Within hybrid DFT (HSE06), an O vacancy with added 2 H near the interface of SiO2 on Si(001) (model 2) (5.2 Å into the amorphous SiO2 from interface 1) (remark: one site in one model; not checked against measurements) is found to have a binding energy (positive if bound) relative to 2 separate atoms of interstitial H 5.3 Å into the amorphous SiO2 (Fermi level at the VBM of Si) of 3.16 eV, a binding energy (positive if bound) relative to 2 separate atoms of interstitial H 5.3 Å into the amorphous SiO2 (Fermi level at mid-gap of Si) of 4.29 eV and a binding energy (positive if bound) relative to 2 separate atoms of interstitial H 5.3 Å into the amorphous SiO2 (Fermi level at the CBM of Si) of 4.55 eV.